First-principles data

- InGaZnO4 (R3m) with W on 6.25% of the Zn sites (7.7×10²⁰ cm⁻³), crystal with Ga and Zn in separate layers, periodic array of neutral dopants, at the undoped r2SCAN lattice, site symmetry 3m, no spin-orbit coupling: LAK on r²SCAN geometries (remark: not checked against measurements) calculated forbidden energy gap of the dopant-free host 1.978 eV
- AlSb (F-43m) with a substitutional tin concentration of 1.1×10²¹ cm⁻³ (6.25% of the aluminum sublattice), regular array of uncharged dopant atoms, r2SCAN+rVV10-optimized cell of the undoped host, spin-orbit effects omitted: HSE06 on r²SCAN geometries (remark: not checked against measurements) calculated forbidden energy gap of the dopant-free host 1.738 eV
- 4H-SiC (P63mc) with Tl on 2.78% of the Si sites (1.3×10²¹ cm⁻³), periodic array of neutral dopants, site beside 4 C (hexagonal), at the undoped r2SCAN lattice, site symmetry 3m, no spin-orbit coupling: HSE06 on r²SCAN geometries (remark: not checked against measurements) calculated forbidden energy gap of the dopant-free host 3.137 eV
- In2O3 (Ia-3) with Pb on 3.12% of the In sites (9.5×10²⁰ cm⁻³), periodic array of neutral dopants, site beside 6 O, at the undoped r2SCAN lattice, site symmetry 2, no spin-orbit coupling: HSE06 on r²SCAN geometries (remark: not checked against measurements) calculated forbidden energy gap of the dopant-free host 2.587 eV
- AlSb (F-43m) with a substitutional silicon concentration of 1.1×10²¹ cm⁻³ (6.25% of the aluminum sublattice), regular array of uncharged dopant atoms, r2SCAN+rVV10-optimized cell of the undoped host, spin-orbit effects omitted: HSE06 on r²SCAN geometries (remark: not checked against measurements) calculated forbidden energy gap of the dopant-free host 1.738 eV
- InSb:Si (F-43m, N_Si = 4.5×10²⁰ cm⁻³, 3.12% of Sb sites), regular array of uncharged dopant atoms, r2SCAN+rVV10-optimized cell of the undoped host, spin-orbit effects omitted: LAK on r²SCAN geometries (remark: not checked against measurements) calculated forbidden energy gap of the dopant-free host 0.346 eV